r2SCAN+rVV10 predicts that AgCuTiTe3 (space group C2/m) has a Vzz at the Ag nucleus of 3.20 ×10²¹ V/m², an Ag quadrupolar asymmetry parameter ηQ of 0.63, a Vzz at the Cu nucleus of 2.61 ×10²¹ V/m², a Cu quadrupolar asymmetry parameter ηQ of 0.67, an absolute value of the nuclear quadrupole coupling constant of copper of 13.9 MHz and a highest ν_NQR(Cu) of 7.46 MHz. r2SCAN predicts that SnTa₂Zr (space group Cmcm, No. 63) has a Vzz at the Zr nucleus of -4.60 ×10²¹ V/m², a Zr quadrupolar asymmetry parameter ηQ of 0.86, an absolute value of the nuclear quadrupole coupling constant of zirconium of 19.6 MHz, a highest ν_NQR(Zr) of 5.30 MHz, a Vzz at the Sn nucleus of 2.56 ×10²¹ V/m² and a Sn quadrupolar asymmetry parameter ηQ of 0.87.